Simulation summary

r2SCAN+rVV10 run on 2-cation-layer brookite TiO2(210) slab in vacuum, pristine surface, indexed using lattice parameters 9.2, 5.4 and 5.1 Å (remark: not checked against measurements; these methods wrongly put other TiO2 phases below rutile) finished: energy with the rutile-structured bulk (P42/mnm) taken as zero = 547.4 meV per cation, parent-crystal energy referenced to the bulk P42/mnm rutile phase = -15.8 meV per cation